Simulation summary

When the reactant-side complex (gas-phase ligand exchange, MoO2Br2 + AlH3 → MoH(O)2Br + AlH2Br) (singlet spin state) is calculated with ωB97X-D3(BJ), the entropy at 298 K and 1 bar relative to the separated reactants is -153.4 J/(mol K), the Mo-Al distance (additional bond between the two reactants) is 2.85 Å, the Mo-Al Mayer bond order (additional bond between the two reactants) is 0.22, the O-Al distance (additional bond between the two reactants) is 1.93 Å, the O-Al Mayer bond order (additional bond between the two reactants) is 0.53 and the total Hirshfeld charge on the first reactant's atoms is 0.12 e.
We ran ωB97X-D3(BJ) on the entrance-channel complex of the gas-phase AlH(CH3)2 + HCOOH → Al(HCOO)(CH3)2 + H2 protolysis (singlet spin state) and found that its entropy at 298 K and 1 bar relative to the separated reactants is -175.8 J/(mol K) and its total Hirshfeld charge on the first reactant's atoms is -0.15 e.
When the product complex of the gas-phase abstraction WH2Cp2 + Cl → WHCp2 + HCl (S = 1/2) is calculated with ωB97X-D3(BJ), the entropy at 298 K and 1 bar relative to the separated reactants is -94.0 J/(mol K), the total Hirshfeld charge on the first reactant's atoms is 0.20 e and the net spin population on the first reactant's atoms is 1.00.
We ran ωB97X-D3(BJ) on an intermediate of the gas-phase ligand exchange Hf(CH3O)4 + AlH3 → HfH(CH3O)3 + AlH2(CH3O) (singlet, with both the old and the new bonds) and found that its entropy at 298 K and 1 bar relative to the separated reactants is -138.5 J/(mol K), its Hf-Al distance (additional bond between the two reactants) is 3.04 Å, its Hf-Al Mayer bond order (additional bond between the two reactants) is 0.17 and its total Hirshfeld charge on the first reactant's atoms is 0.14 e.
When the gas-phase Al(CH3)2Cl + AlI3 ligand-exchange product complex before dissociation into Al(CH3)ClI and Al(CH3)I2 (singlet spin state) is calculated with ωB97X-D3(BJ), the entropy at 298 K and 1 bar relative to the separated reactants is -178.1 J/(mol K), the Al-I distance (additional bond between the two reactants) is 2.62 Å, the Al-I Mayer bond order (additional bond between the two reactants) is 0.69, the Cl-Al distance (additional bond between the two reactants) is 2.28 Å, the Cl-Al Mayer bond order (additional bond between the two reactants) is 0.67 and the total Hirshfeld charge on the first reactant's atoms is -0.02 e.
When the gas-phase adduct of RhCl(CO)2 with H2O preceding oxidative addition to form RhH(OH)Cl(CO)2 (singlet spin state) is calculated with ωB97X-D3(BJ), the entropy at 298 K and 1 bar relative to the separated reactants is -144.1 J/(mol K) and the total Hirshfeld charge on the first reactant's atoms is -0.15 e.
When the RuCl3···HCl complex in the exit channel of the gas-phase abstraction reaction between RuCl4 and atomic hydrogen (S = 1/2) is calculated with ωB97X-D3(BJ) (remark: a ground state's spin is unsure; spin-contaminated), the entropy at 298 K and 1 bar relative to the separated reactants is -68.1 J/(mol K).
When the reactant complex of the gas-phase ligand exchange Al(CH3CH(CH3)O)(CH3)2 + AlCl3 → Al(CH3CH(CH3)O)(CH3)Cl + Al(CH3)Cl2 (singlet spin state) is calculated with ωB97X-D3(BJ), the entropy at 298 K and 1 bar relative to the separated reactants is -200.4 J/(mol K), the O-Al distance (additional bond between the two reactants) is 1.80 Å, the O-Al Mayer bond order (additional bond between the two reactants) is 0.76 and the total Hirshfeld charge on the first reactant's atoms is 0.10 e.
We ran ωB97X-D3(BJ) on the product complex of the gas-phase abstraction MoOF4 + H → MoOF3 + HF (doublet) and found that its entropy at 298 K and 1 bar relative to the separated reactants is -62.6 J/(mol K), its total Hirshfeld charge on the first reactant's atoms is -0.25 e and its net spin population on the first reactant's atoms is 1.00.
We ran ωB97X-D3(BJ) on the product complex of the gas-phase ligand exchange Nb(CH3)3Cl2 + AlH3 → NbH(CH3)3Cl + AlH2Cl (singlet) and found that its entropy at 298 K and 1 bar relative to the separated reactants is -155.9 J/(mol K), its Nb-Al distance (additional bond between the two reactants) is 2.76 Å, its Nb-Al Mayer bond order (additional bond between the two reactants) is 0.47, its Nb-H distance (additional bond between the two reactants) is 1.90 Å, its Nb-H Mayer bond order (additional bond between the two reactants) is 0.47 and its total Hirshfeld charge on the first reactant's atoms is -0.05 e.
When the product complex of the gas-phase silylation Ir(C2H4)2Cp + SiH4 → Ir(C2H4)2(SiH3) + CpH (singlet spin state) is calculated with ωB97X-D3(BJ), the entropy at 298 K and 1 bar relative to the separated reactants is -167.0 J/(mol K), the C-Si distance (additional bond between the two reactants) is 2.82 Å, the C-Si Mayer bond order (additional bond between the two reactants) is 0.13 and the total Hirshfeld charge on the first reactant's atoms is 0.11 e.
When the reactant complex (RC) for the insertion reaction WCl5 + SiH2 → W(SiH2Cl)Cl4 in the gas phase (S = 1/2) is calculated with ωB97X-D3(BJ), the entropy at 298 K and 1 bar relative to the separated reactants is -148.3 J/(mol K), the W-H distance (additional bond between the two reactants) is 1.86 Å, the W-H Mayer bond order (additional bond between the two reactants) is 0.44, the total Hirshfeld charge on the first reactant's atoms is 0.01 e and the net spin population on the first reactant's atoms is 1.01.